We ran DFT-LDA on Mo2VReS8 (space group P-6m2, No. 187) (remark: doubtful: it includes the strain energy of another functional's geometry) and found that its formation energy from the elements is -1.02 eV per atom. We ran optB88-vdW on TiVO4 (space group Cmmm, No. 65) (remark: doubtful: it includes the strain energy of another functional's geometry) and found that its formation energy from the elements is -3.02 eV per atom. We ran PET-OMAD-S (machine-learned potential) on Au2CuInSb (space group P3m1, No. 156) and found that its formation energy from the elements is -0.03 eV per atom. We ran rev-vdW-DF2 on PdMoTe4 (space group P-3m1, No. 164) and found that its formation energy from the elements is -0.11 eV per atom. When Fe7PtPd6 (space group P4/mmm, No. 123) is calculated with DFT (PBE) (remark: doubtful: it includes the strain energy of another functional's geometry), the formation energy from the elements is -0.06 eV per atom. In the lab, HfSiO4 (hafnon (zircon structure), I41/amd) shows a formation enthalpy of -2050.6 kJ/mol, or -3.5422 eV/atom (298 K, drop solution calorimetry). We ran DFT-LDA on HfSiO4 (space group P2, No. 3) (remark: doubtful: it includes the strain energy of another functional's geometry) and found that its formation energy from the elements is -3.21 eV per atom. When SrInVO4 (space group I4mm, No. 107) is calculated with DFT (PBEsol), the formation energy from the elements is -2.21 eV per atom. When VCoSn (space group P-62c, No. 190) is calculated with DFT (PBE), the formation energy from the elements is 0.04 eV per atom. When zinc-blende SiGe (space group F-43m, No. 216) is calculated with MACE-MPA-0 (machine-learned potential), the formation energy from the elements is 0.03 eV per atom. When Sc4In2AlN7 (space group R3m, No. 160) is calculated with DFT (PBE), the formation energy from the elements is -1.11 eV per atom. We ran MACE-MPA-0 (machine-learned potential) on Pb2Ge2SeTe3 (space group Pmmm, No. 47) and found that its formation energy from the elements is -0.24 eV per atom. We ran PBE+D3(BJ) on CdHg2Zn2S5 (space group Imm2, No. 44) (remark: doubtful: it includes the strain energy of another functional's geometry) and found that its formation energy from the elements is -0.58 eV per atom. We ran PBE+D3 on Mg2CdZn2O5 (space group R3m, No. 160) (remark: doubtful: it includes the strain energy of another functional's geometry) and found that its formation energy from the elements is -1.80 eV per atom. When AlB5N6 (space group Amm2, No. 38) is calculated with DFT-LDA (remark: doubtful: it includes the strain energy of another functional's geometry), the formation energy from the elements is -1.25 eV per atom. When LiGaHf2O6 (space group P4/mmm, No. 123) is calculated with SevenNet-0 (machine-learned potential), the formation energy from the elements is -2.29 eV per atom. When Zr3TiS4Se4 (space group P3m1) is calculated with DFT (PBEsol) (remark: doubtful: it includes the strain energy of another functional's geometry), the formation energy from the elements is -1.39 eV per atom. We ran r2SCAN meta-GGA on In2GaAlSe6 (space group Cm) and found that its formation energy from the elements is -0.70 eV per atom. We ran DFT-LDA on WMo3STe7 (space group Pm, No. 6) (remark: doubtful: it includes the strain energy of another functional's geometry) and found that its formation energy from the elements is -0.28 eV per atom. When ZrMoCl4 (space group P2/m, No. 10) is calculated with DFT-LDA (remark: doubtful: it includes the strain energy of another functional's geometry), the formation energy from the elements is -1.40 eV per atom. We ran vdW-DF-cx on Cd7SSe3Te3 (space group Cm) (remark: doubtful: it includes the strain energy of another functional's geometry) and found that its formation energy from the elements is -0.42 eV per atom. We ran DFT (PBEsol) on MgGa2Se4 (space group I-42m, No. 121) (remark: doubtful: it includes the strain energy of another functional's geometry) and found that its formation energy from the elements is -0.74 eV per atom. We ran DFT (PBE) on V3TiS4Se4 (space group P-6m2) (remark: doubtful: it includes the strain energy of another functional's geometry) and found that its formation energy from the elements is -0.89 eV per atom. When NaNbS3 (space group R3c, No. 161) is calculated with revPBE (remark: doubtful: it includes the strain energy of another functional's geometry), the formation energy from the elements is -0.92 eV per atom. We ran DFT (PBEsol) on RbCuVN2 (space group P-4m2) (remark: doubtful) and found that its formation energy from the elements is -0.28 eV per atom. When Ir2Pd4Ge2Si (space group Pm, No. 6) is calculated with r2SCAN meta-GGA (remark: doubtful: it includes the strain energy of another functional's geometry), the formation energy from the elements is -0.43 eV per atom. When Ru4HfTaSi4 (space group P4/mmm) is calculated with r2SCAN meta-GGA, the formation energy from the elements is -0.57 eV per atom. When GeBiSbSe4 (space group I-4m2) is calculated with r2SCAN meta-GGA (remark: doubtful: it includes the strain energy of another functional's geometry), the formation energy from the elements is -0.18 eV per atom. We ran revPBE on Cu2F3 (space group R-3c) (remark: doubtful: it includes the strain energy of another functional's geometry) and found that its formation energy from the elements is -1.15 eV per atom. When Ag5AuSn2 (space group Amm2, No. 38) is calculated with DFT-LDA (remark: doubtful: it includes the strain energy of another functional's geometry), the formation energy from the elements is -0.05 eV per atom. When Li2Ni2B2O7 (space group P-31c, No. 163) is calculated with PBE+U, the formation energy from the elements is -1.88 eV per atom. When MgZnSe2 (space group P3m1, No. 156) is calculated with PBEsol+D3(BJ), the formation energy from the elements is -0.84 eV per atom. When Li3Ag3PAs (space group P3m1) is calculated with DFT (PBE), the formation energy from the elements is -0.33 eV per atom.